[r2SCAN] Li3Pd intermetallic (#139): heat of formation = -0.27 eV/atom
[PET-OMAD-S (machine-learned potential)] W2SeTe3, sheet, +0.75% biaxial strain in its plane: E_strain = 1.503 meV atom⁻¹, mean in-plane 2D stress (positive = tensile) = 0.913 N/m